Calculated properties

HSE06+D3 run on FeN₃O₃Br (P6₃mc), at 1 GPa finished: dilatation ΔV/V = -7.908 %
DFT (r2SCAN) run on Ba₃Nb₂TiO₉ (P3̄m1), at 10 GPa finished: dilatation ΔV/V = -4.859 %
r²SCAN+D3(BJ) run on Bi₂SbGaS₆ (R3m), at 1.5 GPa finished: dilatation ΔV/V = -3.772 %
DFT-PBEsol run on MnFeZrGe₂ (I4̄m2), at 6 GPa finished: dilatation ΔV/V = -3.322 %
r²SCAN+rVV10 run on Ge₃Sc₂Se₃Te₃ (R3m), at 2 GPa finished: dilatation ΔV/V = -5.505 %
hybrid DFT (HSE06) run on chalcopyrite CuInS₂, at 1.5 GPa finished: dilatation ΔV/V = -2.298 %
DFT-PBEsol run on Ba5YC6 (C2/m), at 3 GPa finished: dilatation ΔV/V = -5.473 %
DFT-PBEsol run on LaGdNi₄Ga₂ (P6̄m2), at 12 GPa finished: dilatation ΔV/V = -10.22 %
DFT-PBEsol run on MnPtCu₂ (P4/mmm), at 7.5 GPa finished: dilatation ΔV/V = -3.695 %
DFT (r2SCAN) run on MoAlO₂ (R3̄m), at 12 GPa finished: dilatation ΔV/V = -4.936 %
DFT (r2SCAN) run on V₁₀MnCuSi₄ (I4̄2m), at 5 GPa finished: dilatation ΔV/V = -2.256 %
hybrid DFT (HSE06) run on Y₃AlTe₆ (R3̄), at 4 GPa finished: dilatation ΔV/V = -9.195 %
DFT (r2SCAN) run on HfMo₆P₄ (P6̄m2), at 1.5 GPa finished: dilatation ΔV/V = -0.622 %
DFT (r2SCAN) run on CoAuSn (I4/mmm), at 12 GPa finished: dilatation ΔV/V = -7.159 %
DFT-PBEsol run on Ce₂PdIn₈ (P4/mmm), at 4 GPa finished: dilatation ΔV/V = -4.835 %
DFT (r2SCAN) run on Y₄Ir₃Au (P4/mmm), at 6 GPa finished: dilatation ΔV/V = -4.322 %
DFT (r2SCAN) run on Ba₄Zr₃O₁₀ (I4/mmm), at 4 GPa finished: dilatation ΔV/V = -2.658 %
DFT-PBEsol run on Co₄Fe₃Ni (P4̄m2), at 3 GPa finished: dilatation ΔV/V = -1.348 %
HSE06+D3 run on CH₄N₂Se (P4/nmm), at 1 GPa finished: dilatation ΔV/V = -4.752 %
hybrid DFT (HSE06) run on ordered CaHf₀.₅Ti₀.₅O₃ (I4/m), at 1.5 GPa finished: dilatation ΔV/V = -0.819 %
DFT (r2SCAN) run on Sc₂Pt₈P (P4/mmm), at 1.5 GPa finished: dilatation ΔV/V = -0.661 %
DFT (r2SCAN) run on Ba₂SrLu₄O₉ (R32), at 5 GPa finished: dilatation ΔV/V = -3.790 %
HSE06+D3 run on Kr (P6₃/mmc), at 4 GPa finished: dilatation ΔV/V = -39.72 %
rev-vdW-DF2 run on VTe₂ (P6₃mc), at 0.5 GPa finished: dilatation ΔV/V = -1.582 %